Computed values

When a bismuth substitutional on zinc (BiZn) (site 3 of 4) in BeZn₄Te₅ (#160) (1/16 substitution) is calculated with vdW-DF2 (remark: doubtful: the moment doesn't fit the electron count, so bands are partly filled on this k-mesh), the total magnetization of the cell is 0.680 μ_B and the highest spin moment of any atom is 0.187 μ_B. We ran DD-r2SCANH on a selenium substitutional on arsenic (SeAs) in Na₃AlAs₂ (#72) (1/16 substitution) (remark: doubtful) and found that its total magnetization of the cell is 1 μ_B. We ran DD-r2SCANH on a gallium substitutional on zinc (GaZn) (4-fold site) in LaZn₃N₃ (#194) (1/18 substitution) (remark: doubtful) and found that its total magnetization of the cell is 0.999 μ_B. When La substituting for Ba (6-fold site) in Ba3Cr2O8 (R-3m) (1 in 6) is calculated with HSE12s, the total magnetization of the cell is 5 μ_B and the highest spin moment of any atom is 1.637 μ_B. When a selenium substitutional on oxygen (SeO) in SrB₂MnO₆ (#148) (1/24 substitution) is calculated with PBEsol, the total magnetization of the cell is 12 μ_B and the highest spin moment of any atom is 2.562 μ_B. We ran PBEsol on a neutral K vacancy (4-fold site) in K4BeAs2 (R-3m) (49-atom cell) and found that its total magnetization of the cell is 0.998 μ_B and its highest spin moment of any atom is 0.030 μ_B. When a silicon substitutional on phosphorus (SiP) (site 2 of 2) in Na₂CaP₂O₇ (#2) (1/8 substitution) is calculated with r2SCAN+D3(BJ)-ATM, the total magnetization of the cell is 1 μ_B and the highest spin moment of any atom is 0.442 μ_B. We ran PBEsol on a zinc substitutional on silver (ZnAg) in AgNi₂AsO₆ (#146) (1/4 substitution) and found that its total magnetization of the cell is 7 μ_B and its highest spin moment of any atom is 1.364 μ_B. When a nitrogen substitutional on oxygen (NO) (2-fold site) in LiNbO₃ (#6) (1/18 substitution) is calculated with PBEsol, the total magnetization of the cell is 1 μ_B and the highest spin moment of any atom is 0.467 μ_B. When a neutral chlorine self-interstitial (Clᵢ) in MgMnBi₂S₄Cl₂ (#12) (30-atom simulation cell) is calculated with r2SCAN+rVV10 (remark: not the ground state), the total magnetization of the cell is 14 μ_B and the highest spin moment of any atom is 4.405 μ_B. We ran r2SCAN+D4 on a sulfur substitutional on fluorine (SF) (next to 1 Bi and 1 Zn) in ZnBi₂F₈ (#12) (1/32 substitution) and found that its total magnetization of the cell is 1 μ_B and its highest spin moment of any atom is 0.663 μ_B. When a tin substitutional on copper (SnCu) in CuO₂F₂ (#12) (doped with 25% tin) is calculated with rVV10, the total magnetization of the cell is 9 μ_B and the highest spin moment of any atom is 0.639 μ_B. When a magnesium substitutional on chromium (MgCr) (4-fold site) in Ca₂Cr₂O₅ (#8) (1/8 substitution) is calculated with r2SCAN (remark: not the ground state), the total magnetization of the cell is 20 μ_B and the highest spin moment of any atom is 2.517 μ_B. When Au substituting for Zn in Cs3ZnH5 (I4/mcm) (1 in 4) is calculated with r2SCAN+D3(BJ), the total magnetization of the cell is 1 μ_B and the highest spin moment of any atom is 0.172 μ_B. When neutral cesium on the strontium site (CsSr) in Cs₂Sr₂AsSb (#99) (24-atom simulation cell) is calculated with HSE06, the total magnetization of the cell is 1 μ_B and the highest spin moment of any atom is 0.195 μ_B. We ran HSE12 on a cadmium substitutional on silver (CdAg) in 2H-AgNiO₂ (#194) (1/8 substitution) and found that its total magnetization of the cell is 9 μ_B and its highest spin moment of any atom is 1.433 μ_B. When Ag substituting for Hg in CuHgF5 (C2/m) (1 in 4) is calculated with r2SCAN, the total magnetization of the cell is 1 μ_B and the highest spin moment of any atom is 1.130 μ_B. We ran HSE06 on an aluminum substitutional on nickel (AlNi) in K₂PdNiH₆ (#164) (1/6 substitution) (remark: doubtful) and found that its total magnetization of the cell is 1 μ_B and its highest spin moment of any atom is 0.315 μ_B. We ran SOGGA on Bi substituting for Sn in SnAl4O7 (Pmn21) (1 in 4) and found that its total magnetization of the cell is 1.001 μ_B. We ran r2SCAN on Lu substituting for Ba (8-fold site) in Ba6Ni5O15 (R32) (1 in 6) and found that its total magnetization of the cell is 5 μ_B and its highest spin moment of any atom is 1.846 μ_B. When a bismuth substitutional on strontium (BiSr) in BaSr₂Sc₂O₆ (#139) (1/6 substitution) is calculated with optPBE-vdW (remark: doubtful), the total magnetization of the cell is 0.124 μ_B and the highest spin moment of any atom is 0.007 μ_B. We ran r2SCAN+D3(BJ) on a lithium substitutional on sodium (LiNa) in KNaRu₂O₆ (#15) (doped with 16.7% lithium) (remark: not the ground state) and found that its total magnetization of the cell is 12 μ_B and its highest spin moment of any atom is 0.477 μ_B. We ran r2SCAN on a cerium substitutional on barium (CeBa) in Ruddlesden-Popper Ba₂ZrO₄ (#139) (1/10 substitution) (remark: doubtful: the moment doesn't fit the electron count, so bands are partly filled on this k-mesh) and found that its total magnetization of the cell is 1.111 μ_B and its highest spin moment of any atom is 0.991 μ_B. When a silver substitutional on mercury (AgHg) (next to 2 Se and 2 Te) in CdHg₂SeTe₂ (#5) (1/10 substitution) is calculated with LDA (remark: doubtful), the total magnetization of the cell is 0.000 μ_B and the highest spin moment of any atom is 0.000 μ_B.